formula  symmetry  system  theory  remark  result
rhombohedral zinc indium gallium oxide (ZnInGaO4)  R3m, rhombohedral  H replacing O (H_O), 1 × 10²⁰ cm⁻³ defects of charge +1 on oxygen sites surrounded by 1 Ga and 3 Zn, ordered structural model, phonon scattering by carriers ignored  r²SCAN + T-matrix and Boltzmann transport  this method missed its lab check on dopants that give free carriers; the defect's scattering is probably a little low; the real, disordered material conducts heat much less well  lattice contribution to the thermal conductivity in the c direction at 300 K 15.2 W/m-K
4H-SiC  P63mc, hexagonal  interstitial Cl (Cl_i), 4H, q = +1, n_def = 1×10²⁰ cm⁻³, without phonon-carrier scattering, isotropic average  PBEsol (partly with r²SCAN force constants) + T-matrix and Boltzmann transport  the same calculation in r2SCAN missed its lab check on dopants that give free carriers; the defect's scattering is probably a little low  κ_L (300 K, boundary MFP 20 nm) 24.5 W/m-K; κ_L (300 K, boundary MFP 100 nm) 52.1 W/m-K; κ_L (300 K, boundary MFP 1000 nm) 95.0 W/m-K